{"compound": "NiAs-type niobium monosulfide", "system": "Sb_Nb, on 1 of 24 sublattice sites", "method": "GFN1-xTB (tight binding)", "average DOS within approximately ±0.4 eV of the Fermi level [states/eV per atom]": 1.774}
{"compound": "SnCdGeO5", "space_group": "C2/c, No. 15", "method": "DD-PBE0", "theoretical largest energy gap near the Fermi level [eV]": 4.325, "theoretical gap between the highest occupied and lowest unoccupied levels [eV]": 4.325}
{"compound": "AuAsO4", "space_group": "I-4", "method": "GGA-PBEsol", "average volume per atom [A^3/atom]": 13.6}
{"compound": "Ba2BiNbO6 (barium bismuth niobium oxide)", "space_group": "C2/m, No. 12", "system": "(010) facet, 9.0 Å thick film", "method": "HISS", "ionization energy [eV]": 5.11}
{"compound": "Rb2Se5 (rubidium selenide)", "space_group": "C2/m, No. 12", "system": "(010) facet, 17.0 Å thick film", "method": "WC", "theoretical Eg^dir [eV]": 0.567}
{"compound": "ZrVMo2N4 (zirconium vanadium molybdenum nitride)", "space_group": "P2/m, No. 10", "method": "GGA-PBEsol", "average volume per atom [A^3/atom]": 10.0}
{"compound": "CsSnBi", "space_group": "P63mc", "method": "N12", "remark": "doubtful: it includes the strain energy of another functional's geometry", "formation energy per atom [eV per atom]": -0.21}
{"compound": "(110) intermetallic Y4RhNi surface", "space_group": "C2/c, No. 15", "system": "12.4 Å thick film", "method": "r²SCAN", "average DOS within approximately ±0.2 eV of the Fermi level [states/eV per atom]": 0.986}